DFT results

crystal  symmetry  theory  result
hexagonal LaPd$_{3}$Ga$_{2}$  P6/mmm  r2SCAN  mean net atomic charge of La from Bader analysis 1.59 e; mean net atomic charge of Pd from Bader analysis -0.71 e; mean net atomic charge of Ga from Bader analysis 0.27 e
tetragonal Ca$_{2}$RhPt$_{3}$Al$_{4}$  P$\bar{4}$m2  r2SCAN  mean net atomic charge of Ca from Bader analysis 1.45 e; mean net atomic charge of Rh from Bader analysis -1.64 e; mean net atomic charge of Pt from Bader analysis -2.90 e; mean net atomic charge of Al from Bader analysis 1.86 e
cubic Ba$_{4}$GeP$_{4}$  P$\bar{4}$3n  r²SCAN+rVV10  mean net atomic charge of Ba from Bader analysis 1.35 e; mean net atomic charge of Ge from Bader analysis 0.51 e; mean net atomic charge of P from Bader analysis -1.47 e
triclinic C$_{15}$H$_{15}$N$_{3}$O$_{3}$S  P$\bar{1}$  r²SCAN+rVV10  mean net atomic charge of C from Bader analysis 0.22 e; mean net atomic charge of H from Bader analysis 0.17 e; mean net atomic charge of O from Bader analysis -1.30 e; mean net atomic charge of N from Bader analysis -1.41 e; mean net atomic charge of S from Bader analysis 2.36 e
rhombohedral MoRhPd$_{2}$  R3m  r2SCAN  mean net atomic charge of Mo from Bader analysis 0.59 e; mean net atomic charge of Rh from Bader analysis -0.25 e; mean net atomic charge of Pd from Bader analysis -0.17 e
trigonal TlNiInCl$_{6}$  P312  r²SCAN+U+rVV10  mean net atomic charge of Tl from Bader analysis 0.80 e; mean net atomic charge of Ni from Bader analysis 1.19 e; mean net atomic charge of In from Bader analysis 1.75 e; mean net atomic charge of Cl from Bader analysis -0.62 e
CsCd(NO2)3  R3  r2SCAN  mean net atomic charge of Cs from Bader analysis 0.93 e; mean net atomic charge of Cd from Bader analysis 1.31 e; mean net atomic charge of N from Bader analysis 0.48 e; mean net atomic charge of O from Bader analysis -0.62 e
orthorhombic Rb$_{2}$KCl$_{3}$  Immm  r²SCAN+rVV10  mean net atomic charge of Rb from Bader analysis 0.85 e; mean net atomic charge of K from Bader analysis 0.86 e; mean net atomic charge of Cl from Bader analysis -0.85 e
tetragonal RbKFe$_{2}$P$_{2}$  P4mm  r²SCAN+rVV10  mean net atomic charge of Rb from Bader analysis 0.61 e; mean net atomic charge of K from Bader analysis 0.51 e; mean net atomic charge of Fe from Bader analysis 0.58 e; mean net atomic charge of P from Bader analysis -1.14 e
triclinic C$_{18}$H$_{14}$N$_{2}$O$_{4}$S  P$\bar{1}$  r²SCAN+rVV10  mean net atomic charge of C from Bader analysis 0.28 e; mean net atomic charge of H from Bader analysis 0.17 e; mean net atomic charge of O from Bader analysis -1.24 e; mean net atomic charge of N from Bader analysis -1.33 e; mean net atomic charge of S from Bader analysis 0.21 e
Ba6BiP3  P21/m  r²SCAN+rVV10  mean net atomic charge of Ba from Bader analysis 1.27 e; mean net atomic charge of Bi from Bader analysis -1.84 e; mean net atomic charge of P from Bader analysis -1.93 e
orthorhombic VWMo  Amm2  r2SCAN  mean net atomic charge of V from Bader analysis 0.73 e; mean net atomic charge of W from Bader analysis -0.52 e; mean net atomic charge of Mo from Bader analysis -0.21 e
tetragonal Mn$_{2}$Pt$_{8}$P  P4/mmm  r2SCAN  mean net atomic charge of Mn from Bader analysis 1.14 e; mean net atomic charge of Pt from Bader analysis -0.33 e; mean net atomic charge of P from Bader analysis 0.33 e
Mg2ZnIn  P4/mmm  r2SCAN  mean net atomic charge of Mg from Bader analysis 1.46 e; mean net atomic charge of Zn from Bader analysis -1.21 e; mean net atomic charge of In from Bader analysis -1.71 e
tetragonal La$_{2}$Cu$_{4}$GaGe$_{3}$  P$\bar{4}$m2  r2SCAN  mean net atomic charge of La from Bader analysis 1.53 e; mean net atomic charge of Cu from Bader analysis -0.31 e; mean net atomic charge of Ga from Bader analysis -0.08 e; mean net atomic charge of Ge from Bader analysis -0.58 e
orthorhombic Ba$_{4}$PtSi$_{3}$  Pmm2  r2SCAN  mean net atomic charge of Ba from Bader analysis 1.14 e; mean net atomic charge of Pt from Bader analysis -1.93 e; mean net atomic charge of Si from Bader analysis -0.87 e
hexagonal Sc$_{10}$Ge$_{3}$Sb$_{3}$  P$\bar{6}$2m  r2SCAN  mean net atomic charge of Sc from Bader analysis 1.30 e; mean net atomic charge of Ge from Bader analysis -2.24 e; mean net atomic charge of Sb from Bader analysis -2.09 e
La3Co3Ag  P63/m  r2SCAN  mean net atomic charge of La from Bader analysis 1.08 e; mean net atomic charge of Co from Bader analysis -0.66 e; mean net atomic charge of Ag from Bader analysis -1.26 e
monoclinic MgZn$_{2}$Ga$_{6}$  C2/c  r2SCAN  mean net atomic charge of Mg from Bader analysis 1.55 e; mean net atomic charge of Zn from Bader analysis -0.02 e; mean net atomic charge of Ga from Bader analysis -0.25 e
orthorhombic ZrZnInGa  Pmmm  r2SCAN  mean net atomic charge of Zr from Bader analysis 1.23 e; mean net atomic charge of Zn from Bader analysis -0.34 e; mean net atomic charge of In from Bader analysis -0.31 e; mean net atomic charge of Ga from Bader analysis -0.59 e
Sr4RhAu  P4/mmm  r2SCAN  mean net atomic charge of Sr from Bader analysis 1.17 e; mean net atomic charge of Rh from Bader analysis -2.54 e; mean net atomic charge of Au from Bader analysis -2.13 e
rhombohedral ZnFeTi(PO$_{4}$)$_{3}$  R3c  r²SCAN+U  mean net atomic charge of Zn from Bader analysis 1.48 e; mean net atomic charge of Fe from Bader analysis 2.07 e; mean net atomic charge of Ti from Bader analysis 2.48 e; mean net atomic charge of P from Bader analysis 3.90 e; mean net atomic charge of O from Bader analysis -1.48 e
tetragonal MnTiSnO$_{6}$  P4$_{2}$nm  r²SCAN+U  mean net atomic charge of Mn from Bader analysis 2.07 e; mean net atomic charge of Ti from Bader analysis 2.43 e; mean net atomic charge of Sn from Bader analysis 2.62 e; mean net atomic charge of O from Bader analysis -1.19 e
monoclinic YFeC$_{2}$  Cc  r2SCAN  mean net atomic charge of Y from Bader analysis 1.84 e; mean net atomic charge of Fe from Bader analysis 0.34 e; mean net atomic charge of C from Bader analysis -1.09 e
rhombohedral La$_{2}$IrTe  R$\bar{3}$m  r²SCAN+rVV10  mean net atomic charge of La from Bader analysis 1.52 e; mean net atomic charge of Ir from Bader analysis -1.79 e; mean net atomic charge of Te from Bader analysis -1.24 e
orthorhombic K$_{4}$OBrCl  Cmcm  r²SCAN+rVV10  mean net atomic charge of K from Bader analysis 0.81 e; mean net atomic charge of O from Bader analysis -1.51 e; mean net atomic charge of Br from Bader analysis -0.85 e; mean net atomic charge of Cl from Bader analysis -0.88 e
tetragonal Sr$_{2}$AuZn$_{4}$Si$_{3}$  P$\bar{4}$m2  r2SCAN  mean net atomic charge of Sr from Bader analysis 1.38 e; mean net atomic charge of Au from Bader analysis -0.92 e; mean net atomic charge of Zn from Bader analysis 0.07 e; mean net atomic charge of Si from Bader analysis -0.70 e
tetragonal HoBi$_{2}$O$_{4}$I  P4/mmm  r2SCAN  mean net atomic charge of Ho from Bader analysis 2.26 e; mean net atomic charge of Bi from Bader analysis 1.83 e; mean net atomic charge of O from Bader analysis -1.32 e; mean net atomic charge of I from Bader analysis -0.65 e
CsB3O5  P212121  r2SCAN  mean net atomic charge of Cs from Bader analysis 0.91 e; mean net atomic charge of B from Bader analysis 2.43 e; mean net atomic charge of O from Bader analysis -1.64 e
tetragonal SrNiRhAs$_{2}$  I$\bar{4}$m2  r2SCAN  mean net atomic charge of Sr from Bader analysis 1.44 e; mean net atomic charge of Ni from Bader analysis 0.06 e; mean net atomic charge of Rh from Bader analysis -0.39 e; mean net atomic charge of As from Bader analysis -0.55 e
monoclinic Cu$_{2}$HgI$_{3}$Cl  Cm  r²SCAN+rVV10  mean net atomic charge of Cu from Bader analysis 0.46 e; mean net atomic charge of Hg from Bader analysis 0.48 e; mean net atomic charge of I from Bader analysis -0.27 e; mean net atomic charge of Cl from Bader analysis -0.61 e
rhombohedral copper(II) hydrogen phosphate  R$\bar{3}$  r²SCAN+U  mean net atomic charge of Cu from Bader analysis 1.34 e; mean net atomic charge of H from Bader analysis 0.66 e; mean net atomic charge of P from Bader analysis 3.88 e; mean net atomic charge of O from Bader analysis -1.47 e